Calculated properties

HSE06 with spin–orbit coupling run on hexagonal AgAuAl₂O₄ (space group P6̄m2), CB electrons finished: thermopower S with 1e+21 carriers/cm³ at 600 K = -45 uV/K
r²SCAN with spin–orbit coupling run on tetragonal FeNi₁₄Si (space group P4/mmm) finished: orbital contribution to the Fe magnetic moment with spins oriented along the c axis = 0.051 μB, orbital contribution to the Si magnetic moment with spins oriented along the c axis = -0.002 μB, orbital moment μL of Fe for spins parallel to the a axis = 0.050 μB, orbital moment μL of Si for spins parallel to the a axis = -0.002 μB
HSE06 with spin–orbit coupling run on tetragonal AgCu₂SbSe₄ (space group I4̄2m), hole transport finished: thermopower S with 1e+18 carriers/cm³ at room temperature = 467 uV/K, thermopower S with 1e+19 carriers/cm³ at room temperature = 278 uV/K, thermopower S with 1e+20 carriers/cm³ at room temperature = 122 uV/K, thermopower S with 1e+21 carriers/cm³ at room temperature = 51 uV/K
r²SCAN with spin–orbit coupling run on orthorhombic CsBeCrSe₃ (space group Cmcm) finished: orbital moment μL of Cr for spins parallel to the a axis = 0.001 μB, μ_orb of Cr (spins ∥ b) = 0.006 μB